Zn$_2$MgO$_3$ (space group P$\bar{3}$m1), (11$\bar{2}$0)-oriented surface, film thickness 9.0 Å
functional: HSE06
average nearest-neighbor distance: 2.028 angstrom
geometric slab thickness excluding atomic radii: 7.453 angstrom
minimum distance between any two atoms: 1.980 angstrom

Au$_2$PdHf (space group Pmmn), (001)-oriented surface, film thickness 15.0 Å
functional: r2SCAN
average nearest-neighbor distance: 2.819 angstrom
geometric slab thickness excluding atomic radii: 13.31 angstrom
minimum distance between any two atoms: 2.775 angstrom

AuCu3Sn4 (space group P-3m1), (10-10) surface, 10.8 Å film
functional: r2SCAN
average nearest-neighbor distance: 2.590 angstrom
geometric slab thickness excluding atomic radii: 9.392 angstrom
minimum distance between any two atoms: 2.468 angstrom

GaPd$_8$Ge$_2$ (space group Immm), (001)-oriented surface, film thickness 11.6 Å
functional: r2SCAN
average nearest-neighbor distance: 2.533 angstrom
geometric slab thickness excluding atomic radii: 9.894 angstrom
minimum distance between any two atoms: 2.478 angstrom

ZnBaGe, (11$\bar{2}$0) slab, around 9 angstroms thick, outermost barium swapped out for strontium
functional: PBEsol
average nearest-neighbor distance: 2.706 angstrom
vertical distance between the top and bottom atoms: 6.548 angstrom
distance from a substituted site to the nearest host atom in the film: 3.275 angstrom

ZnLiCl$_3$ (space group C2/m), 2D form, 1 layer thick
functional: HSE06+D3
average nearest-neighbor distance: 2.307 angstrom
vertical distance between the top and bottom atoms: 8.281 angstrom
a-axis length: 3.646 angstrom
b lattice parameter: 12.53 angstrom

CoBr$_2$ (space group P$\bar{3}$m1), 2D form, number of layers: 4
functional: r²SCAN+rVV10
average nearest-neighbor distance: 2.578 angstrom
vertical distance between the top and bottom atoms: 21.11 angstrom
mean interlayer distance: 6.086 angstrom

TaIr8 (space group I4/mmm), (100) surface, 8.2 Å film
functional: r2SCAN
average nearest-neighbor distance: 2.627 angstrom
geometric slab thickness excluding atomic radii: 6.677 angstrom
minimum distance between any two atoms: 2.590 angstrom

WUC$_2$ (space group Pnma), (001)-oriented surface, film thickness 16.5 Å
functional: r2SCAN
average nearest-neighbor distance: 2.157 angstrom
geometric slab thickness excluding atomic radii: 15.83 angstrom
minimum distance between any two atoms: 1.985 angstrom

Mg4HfAg5 (space group P4/mmm), (101) surface, 6.3 Å film
functional: r2SCAN
average nearest-neighbor distance: 2.808 angstrom
geometric slab thickness excluding atomic radii: 6.049 angstrom
minimum distance between any two atoms: 2.772 angstrom

Ni$_2$FeNb (space group I4/mmm), (100)-oriented surface, film thickness 9.0 Å
functional: PBEsol
average nearest-neighbor distance: 2.468 angstrom
geometric slab thickness excluding atomic radii: 7.286 angstrom
minimum distance between any two atoms: 2.383 angstrom

CuSc$_2$Se (space group Cmcm), (001)-oriented surface, film thickness 11.6 Å
functional: r2SCAN
average nearest-neighbor distance: 2.629 angstrom
geometric slab thickness excluding atomic radii: 9.963 angstrom
minimum distance between any two atoms: 2.517 angstrom

Co$_5$Zr$_4$Sc (space group P4/mmm), (101)-oriented surface, film thickness 9.2 Å
functional: r2SCAN
average nearest-neighbor distance: 2.632 angstrom
geometric slab thickness excluding atomic radii: 8.528 angstrom
minimum distance between any two atoms: 2.479 angstrom

L12 Co$_3$V, (111)-oriented surface, film thickness 8.0 Å
functional: PBEsol
remark: doubtful
average nearest-neighbor distance: 2.364 angstrom
geometric slab thickness excluding atomic radii: 6.003 angstrom
minimum distance between any two atoms: 2.363 angstrom

Fe$_4$MoTa (space group P$\bar{3}$m1), (10$\bar{1}$0)-oriented surface, film thickness 12.1 Å
functional: PBEsol
remark: doubtful
average nearest-neighbor distance: 2.412 angstrom
geometric slab thickness excluding atomic radii: 10.97 angstrom
minimum distance between any two atoms: 2.228 angstrom

Cu$_3$Ag$_7$ (space group P4/mmm), (110)-oriented surface, film thickness 8.1 Å
functional: r2SCAN
average nearest-neighbor distance: 2.678 angstrom
geometric slab thickness excluding atomic radii: 6.245 angstrom
minimum distance between any two atoms: 2.415 angstrom

InIr$_2$Ca$_2$ (space group P4/mbm), (100)-oriented surface, film thickness 6.9 Å
functional: r2SCAN
average nearest-neighbor distance: 2.672 angstrom
geometric slab thickness excluding atomic radii: 6.082 angstrom
minimum distance between any two atoms: 2.393 angstrom

ZrCu$_2$Tl$_2$S$_4$ (space group C2/m), (010)-oriented surface, film thickness 3.7 Å
functional: HSE06
average nearest-neighbor distance: 2.424 angstrom
geometric slab thickness excluding atomic radii: 3.330 angstrom
minimum distance between any two atoms: 2.243 angstrom

PdSrBa$_2$ (space group Immm), (010)-oriented surface, film thickness 6.1 Å
functional: r2SCAN
average nearest-neighbor distance: 3.021 angstrom
geometric slab thickness excluding atomic radii: 3.179 angstrom
minimum distance between any two atoms: 2.909 angstrom

CsMo3Te3 (space group P63/m), (10-10) surface, 8.7 Å film
functional: r2SCAN
average nearest-neighbor distance: 2.877 angstrom
geometric slab thickness excluding atomic radii: 6.016 angstrom
minimum distance between any two atoms: 2.629 angstrom

Al$_2$PdTi$_3$ (space group Cmmm), (100)-oriented surface, film thickness 7.6 Å
functional: r2SCAN
average nearest-neighbor distance: 2.668 angstrom
geometric slab thickness excluding atomic radii: 5.740 angstrom
minimum distance between any two atoms: 2.564 angstrom

PtGaSi (space group P4/nmm), (100) surface, 10.2 Å film
functional: r2SCAN
average nearest-neighbor distance: 2.471 angstrom
geometric slab thickness excluding atomic radii: 8.256 angstrom
minimum distance between any two atoms: 2.374 angstrom

In$_4$ZnBa (space group Cmcm), (110)-oriented surface, film thickness 13.5 Å
functional: r2SCAN
average nearest-neighbor distance: 2.968 angstrom
geometric slab thickness excluding atomic radii: 12.48 angstrom
minimum distance between any two atoms: 2.725 angstrom

SrAu2SnS4 (space group I222), (010) surface, 15.2 Å film
functional: r2SCAN
average nearest-neighbor distance: 2.420 angstrom
geometric slab thickness excluding atomic radii: 14.60 angstrom
minimum distance between any two atoms: 2.314 angstrom

Mg$_4$Sr (space group I4/m), (110)-oriented surface, film thickness 20.3 Å
functional: r2SCAN
average nearest-neighbor distance: 3.063 angstrom
geometric slab thickness excluding atomic radii: 18.80 angstrom
minimum distance between any two atoms: 2.895 angstrom

AlGaSe$_3$ (space group R3c), (11$\bar{2}$0)-oriented surface, film thickness 9.7 Å
functional: PBEsol
average nearest-neighbor distance: 2.369 angstrom
geometric slab thickness excluding atomic radii: 10.51 angstrom
minimum distance between any two atoms: 2.277 angstrom

Sr$_3$SiCl$_2$ (space group Immm), (010)-oriented surface, film thickness 13.2 Å
functional: HSE06
average nearest-neighbor distance: 3.043 angstrom
geometric slab thickness excluding atomic radii: 11.12 angstrom
minimum distance between any two atoms: 2.986 angstrom

Hf2Ta2CN3 (space group P-3m1), (11-20) surface, 6.1 Å film
functional: r2SCAN
average nearest-neighbor distance: 2.099 angstrom
geometric slab thickness excluding atomic radii: 4.545 angstrom
minimum distance between any two atoms: 2.006 angstrom

Al$_4$GaAs$_4$Sb (space group I$\bar{4}$m2), (100)-oriented surface, film thickness 8.2 Å
functional: HSE06
average nearest-neighbor distance: 2.458 angstrom
geometric slab thickness excluding atomic radii: 6.974 angstrom
minimum distance between any two atoms: 2.422 angstrom

CuBa$_2$LiP$_2$ (space group P$\bar{6}$m2), (11$\bar{2}$0)-oriented surface, film thickness 8.6 Å
functional: HSE06
average nearest-neighbor distance: 2.584 angstrom
geometric slab thickness excluding atomic radii: 6.696 angstrom
minimum distance between any two atoms: 2.270 angstrom

AuCaSr$_2$ (space group Pnma), (010)-oriented surface, film thickness 15.5 Å
functional: r2SCAN
average nearest-neighbor distance: 3.107 angstrom
geometric slab thickness excluding atomic radii: 14.13 angstrom
minimum distance between any two atoms: 2.980 angstrom

CaAu3Zn3, (0001) film, about 10 Å thick (on the ordered crystal's own axes), with Ba for the outermost Ca
functional: PBEsol
average nearest-neighbor distance: 2.606 angstrom
vertical distance between the top and bottom atoms: 10.37 angstrom
distance from a substituted site to the nearest host atom in the film: 3.075 angstrom